Computed values

[PBEsol] AgPdTi₆ (space group Pm3̄): V/N = 16 A^3/atom
[LDA] MgCu2GeTe4 (space group I-42m), at 2 GPa: V/N = 26 A^3/atom
[N12] AlCuI₄ (space group I4̄): V/N = 41 A^3/atom
[PBEsol] Zn₃HgMgTe₅ (space group R3m): V/N = 30 A^3/atom
[HSE06] BaAl2SiSe6 (space group P1): V/N = 27 A^3/atom
[r2SCAN] Al₂InNAs₂ (space group Cm), external pressure of 8 GPa: V/N = 18 A^3/atom
[PBEsol] BiAl₅As₂Se₃ (space group Pmm2): V/N = 25 A^3/atom
[PBEsol] Mg₂Ca₂SeS₃ (space group Amm2): V/N = 22 A^3/atom
[PBEsol] Ga₂InAs₂Sb (space group P3m1): V/N = 26 A^3/atom
[r²SCAN+SOC] PtIrMoTa (space group Pmmm): V/N = 15 A^3/atom
[r²SCAN+D3(BJ)] CaAs₂S₄ (space group R3̄m): V/N = 21 A^3/atom
[GAM] ScRbSbH (space group P3m1): V/N = 33 A^3/atom
[GFN1-xTB (tight binding)] Pb₄SeTe₃ (space group P4/mmm), (110)-plane biaxial strain: +1.5%: V/N = 30 A^3/atom
[MACE-MPA-0 (machine-learned potential)] GaYN₂ (space group I4̄2d): V/N = 14 A^3/atom
[SOGGA] CuTi₅ (space group Cmmm): V/N = 16 A^3/atom
[LDA] SnBi₂Te (space group I4̄2d): V/N = 40 A^3/atom